Computed values

## ZnF₂(110) slab, reaction Zn(tfac)* + F* → Zn vacancy + ZnF(tfac)(g) (tfac = trifluoroacetylacetonate) at a top Zn atom (originally bonded to 5 F), 1.65 nm² surface cell
rev-vdW-DF2//r²SCAN+rVV10 results
remark: not checked against measurements
ΔE_des of the etch product: 2.99 eV

## hexagonal La₂O₃, complex formed by an oxygen vacancy and a zirconium atom occupying a lanthanum lattice site, charge -2, spin 3/2, on the O site with 4 La at a mean 2.39 Å, about C3v symmetry, nucleus: O with 4 La at 2.34 to 2.49 Å, 5.9 Å from the atom with the most spin
HSE06 results
smallest-magnitude principal value of the ¹⁷O hyperfine tensor: -2.00 MHz
intermediate-magnitude principal value of the ¹⁷O hyperfine tensor: -2.00 MHz
¹⁷O principal hyperfine coupling constant (largest in magnitude): -2.69 MHz
core correction A_1c to the ¹⁷O Fermi-contact hyperfine coupling: 0.13 MHz

## a single Si adatom on monolayer 1T-HfSe2
PBEsol results
remark: not checked against measurements
energy of adsorption from the free atom (negative for stable adsorption): -3.211 eV

## Ga7AlAs8 (space group F-43m), N on As's site, an ordered alloy, on the 16e site with 1 Al + 3 Ga neighbours at a mean 2.45 Å, in the growth that favours it most, with chemical potentials relative to the elements of -2.01 eV for N and 0 eV for As
r²SCAN with HSE06 band edges results
remark: not checked against measurements
defect formation energy at the valence band maximum (q = 0): 3.05 eV
defect formation energy at mid-gap: 3.05 eV

## diffusion of the pair of substitutional S and a vacancy on Ni sites along the (110) twin boundary in MnP-type NiSi
RPBE results
remark: not checked against measurements
defect segregation energy, E_seg, from the NiSi bulk to the boundary (negative for attraction): -0.82 eV

## Si₀.₅Ge₀.₅(100)-(2×1) with one H per dimer atom, after taking up 3.3 HCl per nm², removal of one surface atom as SiCl4(g), 1.23 nm² surface cell
r²SCAN+rVV10 results
remark: not checked against measurements; a rebuilt layer, which a real surface needn't reach; an upper bound; one random arrangement of the alloy
E_removal (easiest site found, any ligands from the surface): 2.22 eV

## vacuum-separated Hf₀.₅Zr₀.₅O₂ (011) slab containing 8 cation layers and constructed from the monoclinic structure (space group P21/c), alternating planes of hafnium and zirconium, oxygen atoms added as peroxide, 3 on each face per 38 Å² cell
r²SCAN+rVV10 results
remark: not checked against measurements
mean bond length of peroxide O bound to 3 cations (at the face with the higher vacuum level): 2.26 Å
mean Bader charge of peroxide O bound to 3 cations (at the face with the higher vacuum level): -0.77 e

## B1-phase GaN with Zn occupying 25% and Ge occupying 25% of cation sites, no applied stress, one SQS realization with cell contents Ga₂₄Zn₁₂Ge₁₂N₄₈
LDA results
remark: not checked against measurements
a lattice parameter: 4.198 Å

## rutile GeO₂, nitrogen atom occupying an oxygen lattice site, spin magnetic moments of 1 and 0 μB in charge states +4 and +3, respectively, metastable in charge state +3
HISS results
remark: it has rearranged away from the named sites; the same atoms are lower as another defect; one charge is never the lowest (negative U); such values missed their lab check
vertical PL energy, conduction band electron captured by the defect at q = +4: 1.77 eV
vertical valence-band-to-defect transition energy, initial charge +4: 3.27 eV

## amorphous In-Ga-Zn-O (In:Ga:Zn = 3:2:1), O atom (bonded to 3 In; 3.80 Å from the defect) at interstitial H (charge -1; as H on metal; nearest metals In at 1.8 Å, Ga at 2.4 Å, Ga at 2.9 Å, In at 2.9 Å and Zn at 3.0 Å)
LAK on r²SCAN geometries results
remark: such values missed their lab check; a learned potential made the glass; usually not the lowest form at this charge
C_Q(¹⁷O): 5.31 MHz

## H2 adsorbed on Ir(111) precovered with 1.2 (Cp) per nm², 1.61 nm² cell
r²SCAN+rVV10//rev-vdW-DF2 results
remark: the same calculation in rev-vdW-DF2 missed its lab check on clean surfaces; the clean surface's cell may differ in width
coverage-induced change in adsorption energy from the clean surface (positive if weaker): -0.04 eV

## β-Ga₂O₃ (010) surface without adsorbates, N atom (in C6H18HfN3; bonded to 2 C and Hf, and to Ga of the surface; one of 2 alike) of the adsorbed product of the step Hf(NMe2)4 → Hf(NMe2)3* + NMe2*, surface coverage 0.73 nm⁻²
PBEsol ΔSCF on r²SCAN+rVV10 geometries results
remark: its lab check passed, but had no case like this; the surface is metastable, as it has a lower form; the product may have lower forms
binding energy E_b of the nitrogen 1s level with respect to the vacuum level of the surface without adsorbates (calibrated to one measured line): 404.80 eV

## intermediate in the aqueous cleavage of the Si-H bond of Si(OSiH3)(SiH3)2-H (a cluster model of silicon's native oxide) by water (helped by NH3), 3 further explicit waters, etchant at 1 mol/L, associative path; at this point: adduct
B3LYP-D4/C-PCM results
Si–H(leaving group) distance: 1.484 Å

## gas-phase ligand exchange NbCp(CO)4 + Al(CH3)3 → Nb(CH3)(CO)4 + Al(CH3)2Cp
transition-state theory with Eckart tunneling on r²SCAN-D4//ωB97X-D3(BJ) results
remark: not checked against measurements; part of the path wasn't followed, so the barrier may be higher
log10(k_∞/cm³ molecule⁻¹ s⁻¹) at 100 °C: -40.8
log10(k_∞/cm³ molecule⁻¹ s⁻¹) at 200 °C: -34.1
log10(k_∞/cm³ molecule⁻¹ s⁻¹) at 300 °C: -30.7
log10(k_∞/cm³ molecule⁻¹ s⁻¹) at 400 °C: -28.5

## hexagonal V₂AlC (vanadium aluminum carbide) (space group P6₃/mmc), chromium atom occupying an aluminum lattice site
r2SCAN results
remark: not checked against measurements
dissolution energy of Cr with elemental bulk Cr and Al as reference states: 1.45 eV

## amorphous In-Ga-Zn-O (In:Ga:Zn = 2:1:2), O atom (bonded to 1 Ga and 2 Zn at 1.80 to 1.98 Å), quenched structure 6, no defects
LAK on r²SCAN geometries results
remark: such values missed their lab check; a learned potential made the glass
C_Q(¹⁷O): 4.79 MHz

## amorphous In-Ga-Zn-O (In:Ga:Zn = 1:3:2), O atom (bonded to 2 In and 1 Ga; to 1 In and 2 Ga without the defect; 2.47 Å from the defect) at interstitial H (charge -1; as H on metal; nearest metals In at 1.8 Å, In at 2.3 Å, Ga at 2.4 Å, Ga at 2.7 Å and Ga at 3.1 Å)
LAK on r²SCAN geometries results
remark: such values missed their lab check; a learned potential made the glass; usually not the lowest form at this charge; includes a lasting rearrangement of the glass
C_Q(¹⁷O): 4.33 MHz

## Ge on Si's site near the interface of SiO2 on Si0.5Ge0.5(001) strained to Si, z = 1.2 Å into a-SiO₂ (z = 0 at interface 1), bonding neighbors: 4 O
HSE06 results
remark: one site in one model; shallow levels aren't counted
stable charge state across the Si₀.₅Ge₀.₅ band gap: 0.00 e

## the aqueous cleavage of the Si-Si bond of SiHF-Si on an edge of a ten-atom cage cut from silicon and capped with H, as on a (100) face (a cluster model of silicon) by NH2O⁻, 3 further explicit waters, etchant at 1 mol/L, associative path
ωB97M-V/SMD//B3LYP-D4 results
remark: this method missed its lab check; the change with temperature is unreliable; another path, with a much lower barrier, may be taken instead
effective activation Gibbs energy at 80 °C (maximum rise above the lowest preceding minimum, reactants included): 54.9 kJ mol⁻¹
per-bond log10 TST rate (rate in s⁻¹) for 1 M etchant at T = 80 °C: 4.8

## Mn 3-mer on clean Si(100) reconstructed p(2×2) with buckled dimers, best structure from the search, no reaction with the substrate
rev-vdW-DF2 results
remark: the same calculation in r2SCAN+rVV10 missed its lab check; an atom lies within the surface; the flat form isn't level
binding energy per atom relative to free atoms (positive = bound): 2.98 eV

## GaP (gallium phosphide), gallium-on-phosphorus antisite, spin magnetic moments of 2 and 1 μB in charge states 0 and -1, respectively
HSE06 results
remark: the spin is unsure
acceptor level (0/-) above E_v: 0.86 eV
acceptor level (0/-) below E_c: 1.40 eV

## amorphous In-Ga-Zn-O (In:Ga:Zn = 3:1:1), O atom (bonded to 4 In; 3.17 Å from the defect) at an O vacancy (charge +2; the missing O was bonded to 2 In and 1 Ga; nearest metals Ga at 2.1 Å, In at 2.2 Å, In at 2.3 Å, In at 3.1 Å and Zn at 3.4 Å)
r2SCAN results
remark: not checked against measurements; a learned potential made the glass; without the cell's charged background, about 0.2 eV higher per unit of positive charge; with the core hole its sign may differ
initial-state O 1s core-level binding energy shift relative to the O average in the defect-free film: 0.08 eV
initial-state O 1s core-level binding energy shift relative to the same atom in the defect-free structure: -0.04 eV

## grain boundary diffusion of Hf along the Σ5 (210)[001] symmetric tilt grain boundary in fcc Rh
RPBE results
remark: the same calculation in r2SCAN missed its lab check; may depend on the cell's width
diffusion barrier of the Hf_RhV_Rh pair along [001]: 1.79 eV
E_m^[12̄0] (Hf interstitial/interstitialcy): 2.01 eV

## theta-Al2O3 (space group C2/m), Mg on Al's site next to Si on Al's site, charge +1, spin 1/2, on the Al site with 4 O at a mean 1.77 Å and the Al site with 6 O at a mean 1.93 Å, about C1 symmetry, nucleus: Si with 4 O at 1.62 to 1.67 Å, part of the defect, 4.38 Å from the atom with the most spin
HSE06 results
remark: HSE06, which gave the structure, may spread the hole too far; the isotropic part lacks core polarization
smallest-magnitude principal value of the ²⁹Si hyperfine tensor: -0.27 MHz
median-magnitude eigenvalue of A(²⁹Si): 0.37 MHz
silicon-29 hyperfine interaction along the principal axis of strongest coupling: 0.39 MHz